Simulation summary

Formula & Space group & Case & Method & Remark & ⁷⁵As isotropic hfcc [MHz] & Axial hyperfine interaction parameter b for ⁷⁵As (where A∥ = a + 2b) [MHz] \\
\hline
zinc-blende GaAs & F-43m & interstitial W, charge +3, spin 3/2, about Td symmetry, nucleus: As with 4 Ga at 2.44 to 2.45 Å, 8.52 Å from the atom with the most spin, mean of 12 alike & r2SCAN on HSE06 geometries & the isotropic part lacks core polarization; in a test radical the isotropic part was over 25% off the all-electron value & 1.11 & 0.30 \\